Simulation summary

r²SCAN+D3(BJ) gives Na₂KSbO₄ (I4̄2m) a hole effective mass (harmonic mean over directions) of 4.302 m_0.
DFT-PBEsol gives WLuN₃ (P2₁/m) a hole effective mass (harmonic mean over directions) of 0.689 m_0, a polycrystalline shear modulus in the Voigt-Reuss-Hill approximation of 44.66 GPa, a Hill Young's modulus EH of 114.2 GPa, a Poisson's ratio νH in the Hill approximation of 0.279 and a longitudinal wave velocity of the polycrystalline aggregate of 4.003 km/s.
DFT-r2SCAN predicts that GaBAl₄N₆ (Cm) has a hole effective mass (harmonic mean over directions) of 0.653 m_0, a maximum zone-centre vibrational frequency of the computational cell of 814.4 cm^-1 and a mixing energy relative to GaAl₂N₃ and BAl₂N₃ in the Imm2 structure of 26.38 meV/atom.
DFT-HSE06 predicts that B₂NP (Pmn2₁) has a hole effective mass (harmonic mean over directions) of 0.346 m_0, a polycrystalline shear modulus in the Voigt-Reuss-Hill approximation of 219.7 GPa, a Hill Young's modulus EH of 503.6 GPa, a Poisson's ratio νH in the Hill approximation of 0.146, a Vickers hardness predicted by an empirical model of 33.17 GPa and a longitudinal wave velocity of the polycrystalline aggregate of 12.80 km/s.
DFT (LDA) gives Al₂Ga₅InO₁₂ (P1) (remark: doubtful) a hole effective mass (harmonic mean over directions) of 2.657 m_0.
DFT-PBEsol predicts that Sr₂CsO₆I (R3̄) (remark: doubtful) has a hole effective mass (harmonic mean over directions) of 3.165 m_0.
r²SCAN+D3(BJ) predicts that CaCs₂H₂F₂ (I4/mmm) has a hole effective mass (harmonic mean over directions) of 1.321 m_0.
DFT-r2SCAN predicts that Sn₄S₇Se (R3m) (remark: doubtful) has a hole effective mass (harmonic mean over directions) of 1.021 m_0.
DFT-PBEsol gives Al₄InN₅ (Imm2) (remark: doubtful) a hole effective mass (harmonic mean over directions) of 1.082 m_0.
DFT-r2SCAN gives Ti₂ScLuO₇ (C2) (remark: doubtful) a hole effective mass (harmonic mean over directions) of 1.864 m_0.
DFT (LDA) gives magnesium gallium selenide (P4̄2m) a hole effective mass (harmonic mean over directions) of 0.774 m_0, a polycrystalline shear modulus in the Voigt-Reuss-Hill approximation of 20.76 GPa, a Hill Young's modulus EH of 53.94 GPa, a C11 of 68.65 GPa and a C12 of 50.08 GPa.
optPBE-vdW predicts that Ba₃NP (P6₃/mmc) has a hole effective mass (harmonic mean over directions) of 0.300 m_0.
DFT-PBEsol predicts that PdSrO₃ (P6₃mc) has a hole effective mass (harmonic mean over directions) of 2.343 m_0, a polycrystalline shear modulus in the Voigt-Reuss-Hill approximation of 18.77 GPa, a Hill Young's modulus EH of 51.68 GPa, a C11 of 114.6 GPa, a C12 of 36.11 GPa and a C13 of 29.87 GPa.
optB88-vdW gives SrO3 (Aea2) a hole effective mass (harmonic mean over directions) of 2.170 m_0.
DFT-r2SCAN gives Ga₄PAsSb₂ (Pmm2) a hole effective mass (harmonic mean over directions) of 0.100 m_0.
DFT-r2SCAN predicts that AuCa₂O₂Br (R3̄m) (remark: doubtful) has a hole effective mass (harmonic mean over directions) of 7.323 m_0.
DFT-r2SCAN predicts that Sr₂AsCl (R3̄m) has a hole effective mass (harmonic mean over directions) of 0.713 m_0.
DFT-r2SCAN predicts that BaB2SiTe6 (P1) (remark: doubtful) has a hole effective mass (harmonic mean over directions) of 0.503 m_0.
mBEEF predicts that CdPb₂S₂Se (Cm) has a hole effective mass (harmonic mean over directions) of 0.766 m_0.
rMGGAC predicts that Rh₂ZrHfAs₂ (R3m) has a hole effective mass (harmonic mean over directions) of 0.311 m_0.
optB88-vdW predicts that Au2TiSe3 (Imm2) has a hole effective mass (harmonic mean over directions) of 0.333 m_0.
DFT-PBEsol predicts that Rb₅HBr₃F (Cm) has a hole effective mass (harmonic mean over directions) of 6.511 m_0, a polycrystalline shear modulus in the Voigt-Reuss-Hill approximation of 6.67 GPa, a Hill Young's modulus EH of 17.01 GPa, a Poisson's ratio νH in the Hill approximation of 0.276 and a longitudinal wave velocity of the polycrystalline aggregate of 2.526 km/s.
DFT-r2SCAN gives BaLi₄Sb₂ (R3̄m) a hole effective mass (harmonic mean over directions) of 0.361 m_0.
r²SCAN+SOC predicts that Zn₄MgSSe₄ (R3m) has a hole effective mass (harmonic mean over directions) of 0.368 m_0.